Computed values

compound  space group  method  result
Pt1 Sn3 Y1  #65  r²SCAN  ε2^inter(0.5 eV) 25; ε2^inter(0.75 eV) 29; ε2^inter(1 eV) 26; ε2^inter(1.25 eV) 27; ε2^inter(1.5 eV) 29; ε2^inter(2 eV) 24
Al4 Ca2 In1 Pt3  #115  r²SCAN  ε2^inter(0.5 eV) 63; ε2^inter(0.75 eV) 40; ε2^inter(1 eV) 35; ε2^inter(1.25 eV) 26; ε2^inter(1.5 eV) 20; ε2^inter(2 eV) 14
Ni1 Ru5 V4  #123  r²SCAN  ε2^inter(3 eV) 34; ε2^inter(5 eV) 11
Cu2 Rh3 Sr1  #191  r²SCAN  ε2^inter(3 eV) 10; ε2^inter(5 eV) 5.3
CsCl-type PrCd  -  r²SCAN  ε2^inter(3 eV) 11; ε2^inter(5 eV) 5.0
La1 Pt3 Si2  #12  r²SCAN  ε2^inter(3 eV) 10; ε2^inter(5 eV) 8.4
Mg1 Ni1 Rh1 Ti1  #216  r²SCAN  ε2^inter(0.5 eV) 87; ε2^inter(0.75 eV) 35; ε2^inter(1 eV) 22; ε2^inter(1.25 eV) 21; ε2^inter(1.5 eV) 19; ε2^inter(2 eV) 17
Ga3 Pt2 Sc2 Sn1  #8  r²SCAN  ε2^inter(3 eV) 16; ε2^inter(5 eV) 9.0
Ca3 In7 Pt4  #12  r²SCAN  ε2^inter(0.5 eV) 97; ε2^inter(0.75 eV) 71; ε2^inter(1 eV) 44; ε2^inter(1.25 eV) 35; ε2^inter(1.5 eV) 29; ε2^inter(2 eV) 16
La1 Pt1 Si1  #198  r²SCAN  ε2^inter(3 eV) 9.9; ε2^inter(5 eV) 7.1
Pd3Pt2Sb  Cmmm  r²SCAN  ε2^inter(0.5 eV) 80; ε2^inter(0.75 eV) 46; ε2^inter(1 eV) 47; ε2^inter(1.25 eV) 43; ε2^inter(1.5 eV) 36; ε2^inter(2 eV) 22
Ge1 Mn1  #191  r²SCAN  ε2^inter(3 eV) 11; ε2^inter(5 eV) 11